ZnSb<sub>2</sub> (P2<sub>1</sub>/c), temperature: 900, bands: hse06, carriers: electrons, doping: 19 | r²SCAN's bands fitted to HSE06's (with spin-orbit coupling) | bandgap of the input band structure (HSE06 with SOC) 0.79 eV
Li2GaC3 (P-3m1) | DFT-r2SCAN | magnetic moment 0.00 μ_B/atom
InZnAsTe (R3m) | DFT-HSE06 | computed energy gap 1.02 eV
MgMnVB<sub>2</sub>O<sub>6</sub> (Pnn2), temperature: 300 | Boltzmann equation in r²SCAN (remark: without scattering by spins) | isotropic average of the lattice thermal conductivity tensor at room temperature (Boltzmann transport, r2SCAN meta-GGA) 8.25 W/(m K) | minimum over directions of the r2SCAN lattice thermal conductivity (LTC) at room temperature 7.70 W/(m K) | κ<sub>ph</sub> anisotropy ratio (max/min, 300 K, r2SCAN-BTE) 1.17
MgBeNF (R-3m) | rev-vdW-DF2 | volume per atom 9.2 A^3/atom
BiTlBa (P3m1), temperature: 300, bands: hse06, carriers: holes, doping: 19 | phonons at Γ and the response to a field (r²SCAN+rVV10) | AMSET input static dielectric constant ε<sub>0</sub> 27.0 | effective PO phonon energy ħω_PO 12 meV
Sc<sub>6</sub>SiS<sub>5</sub> (C2/m) | DFT-r2SCAN | width of the photon-energy interval showing hyperbolic behaviour 0.00 eV | C* 11 | color coordinate L* 59 | a* -9 | CIE 1976 colour parameter b* -7 | lowest plasma energy E<sub>p</sub> over electric-field directions 4.37 eV
Be<sub>2</sub>Si<sub>6</sub>H<sub>11</sub> (P-1) | r²SCAN with independent particles and HSE06's gap | reciprocal dispersive power 10.5 | difference in optical absorption threshold between polarizations 1.51 eV | high-frequency dielectric constant ε<sub>∞</sub> in the independent-particle approximation 3.96 | theoretical maximum solar cell efficiency for a film 500 nm thick 1.5 % | absorption coefficient at 589 nm 0.00 per μm
LaY(BF4)6 (R-3) | DFT-r2SCAN | compression modulus 16 GPa
CsInSb3As (P1) | r²SCAN+rVV10 | magnetic moment 0.00 μ_B/atom
Nb<sub>2</sub>Li<sub>6</sub>O<sub>7</sub> (P-1) | r²SCAN+rVV10 | volume per atom 9.7 A^3/atom
chromium(II) fluoride (CrF<sub>2</sub>) (Pbca) | r²SCAN+U | shear elastic modulus 27 GPa | Young's modulus E 71 GPa
PdAg<sub>2</sub>O<sub>3</sub> (C2/m) | DFT-HSE06 | computed minimum direct energy gap 1.42 eV
BaPbV2O7 (P21/c) | DFT-HSE06 | computed energy gap 4.37 eV
AlTa<sub>2</sub>C MAX phase (P6<sub>3</sub>/mmc) | DFT-r2SCAN | density ρ 11.67 g cm⁻³ | formation energy ΔE<sub>cp</sub> relative to the most competing phases 5 meV/atom | energy of cohesion 7.37 eV per atom | DOS at E<sub>F</sub> 0.31 per eV per atom; vs experiment: density = 11.46 g/cm³
CuAg<sub>2</sub>O<sub>4</sub> (P2<sub>1</sub>/c) | r²SCAN+U | wavenumber of the lowest optical phonon at the Γ point 83 1/cm